DFT results

Calculations on a Zn atom (neighbours O at 1.94, 1.99, 2.02 and 2.07 Å; H at 1.67 Å; nearest metal Ga at 2.91 Å; 1.67 Å from the defect) at interstitial H (charge 0; as H on metal; nearest metals Zn at 1.7 Å, Zn at 1.7 Å, Ga at 3.0 Å, Zn at 3.3 Å and In at 3.4 Å) in reduced-density amorphous InGaZnO<sub>4</sub> (ρ = 5.53 g cm⁻³) with DFT-r2SCAN (remark: a learned potential made the glass; the structure isn't a minimum in HSE06; the isotropic part lacks core polarization; this form is never the stable one in HSE06) yield an isotropic ⁶⁷Zn hyperfine coupling of -6.5 MHz, a principal ⁶⁷Zn hyperfine value (smallest in size) of -14.4 MHz, a principal ⁶⁷Zn hyperfine value (middle in size) of 16.1 MHz and a principal ⁶⁷Zn hyperfine value (largest in size) of -21.3 MHz.